{"formula": "monoclinic MgInS₂I", "sg": "P2/m", "xc": "PET-MAD-S 1.6 (machine-learned potential)", "K0 [GPa]": 34}
{"formula": "triclinic Bi₃SbSTe₅", "sg": "P1", "xc": "PBE+D3", "remark": "doubtful: the gap is so narrow that the bands may be inverted", "directionally averaged hole effective mass (harmonic mean) [m_0]": 0.130}
{"formula": "tetragonal Mg₂ScNbO₆", "sg": "P4/mmm", "xc": "GLLB-SC", "effective mass of electrons [m_0]": 0.55}
{"formula": "monoclinic ordered Ge₂.₅Sn₀.₅N₄", "sg": "Pm", "case": "(100) plane strained biaxially by +0.5%", "xc": "DFT-PBE", "total energy per atom referenced to zero strain [meV per atom]": 0.561, "mean in-plane stress σ∥ (positive = tensile) [GPa]": 1.355}
{"formula": "NbP", "sg": "P-6m2", "case": "-0.75% biaxial strain in the (10-10) plane", "xc": "DFT-PBEsol", "V/N [A^3/atom]": 15.4}
{"formula": "HfSTe", "case": "nanosheet, +2.4% in-plane biaxial strain", "xc": "DFT-PBE", "total energy per atom referenced to zero strain [meV per atom]": 9.891, "mean in-plane stress (σxx + σyy)/2 (negative in compression) [N/m]": 1.662}
{"formula": "monoclinic TaNbC", "sg": "P2/m", "xc": "DFT-PBEsol", "DOS within ~0.2 eV of EF [states/eV per atom]": 0.314}
{"formula": "rhombohedral MoHfSiN", "sg": "R3m", "xc": "PET-MAD-S 1.6 (machine-learned potential)", "elastic stiffness c44 [GPa]": 108.9, "ν_VRH": 0.323, "isotropic aggregate VP [km s⁻¹]": 5.511, "transverse sound velocity vt of the polycrystalline aggregate [km s⁻¹]": 2.817, "elastic-constant Debye temperature TD [K]": 392.5}